Zr2Ru3Al (P4/mmm) was studied in r²SCAN, where its Zr 4d partial density of states at the Fermi level per eV per Zr atom equals 0.21, its Ru 4d partial density of states at the Fermi level per eV per Ru atom equals 0.24 and its Al 3p partial density of states at the Fermi level per eV per Al atom equals 0.20.

Within r²SCAN, Cr2RuN (R3m) is found to have a Cr 3d partial density of states at the Fermi level per eV per Cr atom of 0.74, a Ru 4d partial density of states at the Fermi level per eV per Ru atom of 0.71 and a N 2p partial density of states at the Fermi level per eV per N atom of 0.13.

Within r²SCAN, Sc3IrO (Pm-3m) is found to have a Sc 3d partial density of states at the Fermi level per eV per Sc atom of 1.19, an Ir 5d partial density of states at the Fermi level per eV per Ir atom of 0.55 and an O 2p partial density of states at the Fermi level per eV per O atom of 0.019.

Ca2AuZn2 (C2/m) was studied in r²SCAN, where its Ca 3d partial density of states at the Fermi level per eV per Ca atom equals 0.58, its Au 5d partial density of states at the Fermi level per eV per Au atom equals 0.046 and its Zn 3d partial density of states at the Fermi level per eV per Zn atom equals 0.005.

Within r²SCAN, LaAuZn (P-6m2) is found to have a La 5d partial density of states at the Fermi level per eV per La atom of 1.33, a La 4f partial density of states at the Fermi level per eV per La atom of 0.18, an Au 5d partial density of states at the Fermi level per eV per Au atom of 0.058 and a Zn 3d partial density of states at the Fermi level per eV per Zn atom of 0.007.

PdAuGe2 (P2_1/m) was studied in r²SCAN, where its Pd 4d partial density of states at the Fermi level per eV per Pd atom equals 0.17, its Au 5d partial density of states at the Fermi level per eV per Au atom equals 0.094, its Ge 4s partial density of states at the Fermi level per eV per Ge atom equals 0.071 and its Ge 4p partial density of states at the Fermi level per eV per Ge atom equals 0.31.

Within r²SCAN, Mo3Cr2MnB4 (Amm2) is found to have a Mo 4d partial density of states at the Fermi level per eV per Mo atom of 0.45, a Cr 3d partial density of states at the Fermi level per eV per Cr atom of 1.01, a Mn 3d partial density of states at the Fermi level per eV per Mn atom of 0.61 and a B 2p partial density of states at the Fermi level per eV per B atom of 0.086.

Within r²SCAN, SrRh2 (P6_3/mmc) is found to have a Sr 4d partial density of states at the Fermi level per eV per Sr atom of 0.19 and a Rh 4d partial density of states at the Fermi level per eV per Rh atom of 0.88.

Within r²SCAN, YPd2Au4 (I4/mmm) is found to have an Y 4d partial density of states at the Fermi level per eV per Y atom of 0.93, a Pd 4d partial density of states at the Fermi level per eV per Pd atom of 0.34 and an Au 5d partial density of states at the Fermi level per eV per Au atom of 0.076.

Within r²SCAN, CaAgIn4 (Cmcm) is found to have a Ca 3d partial density of states at the Fermi level per eV per Ca atom of 0.27, an Ag 4d partial density of states at the Fermi level per eV per Ag atom of 0.043, an In 5s partial density of states at the Fermi level per eV per In atom of 0.085 and an In 5p partial density of states at the Fermi level per eV per In atom of 0.24.

MoPt2Ge2Si (Pmc21) was studied in r²SCAN, where its Mo 4d partial density of states at the Fermi level per eV per Mo atom equals 0.48, its Pt 5d partial density of states at the Fermi level per eV per Pt atom equals 0.14, its Ge 4s partial density of states at the Fermi level per eV per Ge atom equals 0.041, its Ge 4p partial density of states at the Fermi level per eV per Ge atom equals 0.13 and its Si 3p partial density of states at the Fermi level per eV per Si atom equals 0.084.

Mn3Co2RhAs3 (Amm2) was studied in r²SCAN, where its Mn 3d partial density of states at the Fermi level per eV per Mn atom equals 0.36, its Co 3d partial density of states at the Fermi level per eV per Co atom equals 0.52, its Rh 4d partial density of states at the Fermi level per eV per Rh atom equals 0.39, its As 4s partial density of states at the Fermi level per eV per As atom equals 0.016 and its As 4p partial density of states at the Fermi level per eV per As atom equals 0.16.

Within r²SCAN, Y2CoRuZn (Imm2) is found to have an Y 4d partial density of states at the Fermi level per eV per Y atom of 0.65, a Co 3d partial density of states at the Fermi level per eV per Co atom of 0.66, a Ru 4d partial density of states at the Fermi level per eV per Ru atom of 0.55 and a Zn 3d partial density of states at the Fermi level per eV per Zn atom of 0.015.

Within r²SCAN, Ta3V3C (Fd-3m) is found to have a Ta 5d partial density of states at the Fermi level per eV per Ta atom of 0.60, a V 3d partial density of states at the Fermi level per eV per V atom of 1.09 and a C 2p partial density of states at the Fermi level per eV per C atom of 0.18.

Ca3Ag3Sn (C2/m) was studied in r²SCAN, where its Ca 3d partial density of states at the Fermi level per eV per Ca atom equals 0.41, its Ag 4d partial density of states at the Fermi level per eV per Ag atom equals 0.042, its Sn 5s partial density of states at the Fermi level per eV per Sn atom equals 0.030 and its Sn 5p partial density of states at the Fermi level per eV per Sn atom equals 0.81.

Nb3CTe3 (P2_1/m) was studied in r²SCAN, where its Nb 4d partial density of states at the Fermi level per eV per Nb atom equals 0.59, its C 2p partial density of states at the Fermi level per eV per C atom equals 0.059, its Te 5s partial density of states at the Fermi level per eV per Te atom equals 0.009 and its Te 5p partial density of states at the Fermi level per eV per Te atom equals 0.20.